DFT results

1. CH3CHCHC(CH3)O on Al/Ru-terminated RuAl(110): detailed balance with unit sticking on rev-vdW-DF2 (remark: this method missed its lab check on binding energies) log10(kd/s⁻¹) for desorption at 200 °C -6.4, log10(kd/s⁻¹) for desorption at 300 °C -1.9, log10(kd/s⁻¹) for desorption at 400 °C 1.2
2. chlorine-covered α-cristobalite SiO2(101) at 4.9 Cl atoms/nm², etch step (*O)2SiCl2 + Cl2(g) → (*O)SiCl3 + *OCl (Cl2 breaking the Si-O back bond; once the site has reacted with 1 HCl), 1.63 nm² cell: HSE06-D3(BJ)//r²SCAN+rVV10 with a ωB97M-V cluster correction (remark: not checked against measurements) initial-state adsorption energy Ead (negative for binding) -0.29 eV, reaction energy ΔEr (product relative to isolated reactants) 1.30 eV
3. the transition state of the gas-phase protolysis Hf(N(CH3)2)3Cp + HCOOH → Hf(N(CH3)2)3(HCOO) + CpH, singlet path: ωB97X-D3(BJ) length of the Hf-C bond being cleaved 2.61 Å, Mayer bond order for the Hf-C bond being cleaved 0.73, length of the H-O bond being cleaved 1.27 Å, Mayer bond order for the H-O bond being cleaved 0.42, length of the developing hafnium–oxygen bond 2.18 Å, Mayer bond order of the developing hafnium–oxygen bond 0.42
4. CuAu-type In0.5Ga0.5As, H in an interstitial position next to Si on the In site, In and Ga in alternate (001) planes (the real alloy is mostly random), charge 0, Cs symmetry, local vibrational mode: the highest of 5, mainly a stretch of Si-H: HSE06 at r²SCAN's lattice ω_harm (64-site cell, 1 k-point) 1928 cm-1
5. interstitial C near the interface of SiO2 on 4H-SiC(1-100), 0.6 Å into the amorphous SiO2 from interface 2, bonded to 1 C + 1 O at charge +2, bonded to 1 C + 2 Si at charge -2: HSE06 (remark: one site in one model; this method missed its lab check; includes rebonding) Franck–Condon level for +1 → 0 above the valence band top of 4H-SiC 2.58 eV, reorganisation energy released in charge state 0 after vertical charge transition from +1 1.01 eV, Franck–Condon level for 0 → +1 above the valence band top of 4H-SiC 0.01 eV, reorganisation energy released in charge state +1 after vertical charge transition from 0 1.56 eV, offset ΔQ of the potential energy minima in the configuration coordinate diagram, +1/0 6.7 amu^½ Å
6. perovskite BaTiO3 with 1 Ba replaced by Ca and 1 Ti by Zr in a supercell of 8 formula units, one quasi-random cell, stress-free, space group R3m, pseudocubic axes a ≤ b ≤ c: r²SCAN+rVV10 (remark: not checked against measurements; includes local shifts around the defects) mean Ti polar displacement ⟨ua⟩ 0.108 Å, average polar displacement of Ti along b 0.108 Å, polar displacement parallel to c averaged over titanium sites 0.108 Å
7. [VOF3(HF)(H2O)]/[VF4(OH)(H2O)]⁻ redox pair in water: LC-ωPBE-D3(BJ)/SMD//B3LYP-D4 with no outer waters and a literature proton hydration energy (remark: the same calculation in ωB97M-V/SMD missed its lab check; the method's mean absolute error on like measurements is 0.44 V) standard electrode potential relative to the standard hydrogen electrode (SHE) 1.21 V
8. short-circuited TiN(111)/ZrO2(001)/TiN(111) capacitor with a polar Pca2_1 film and Ti-terminated electrodes, 8 cation planes thick, rock-salt TiN strained to fit the film, abrupt single-domain model, polarization counted from cubic fluorite, with 1/2 O added and 1/2 H added for each outermost cation at its top interface, polarized toward the top interface, planes counted from the interface that the polarization points away from: r²SCAN+rVV10 (remark: not checked against measurements) out-of-plane polar cation–anion displacement in cation layer 8 -0.02 Å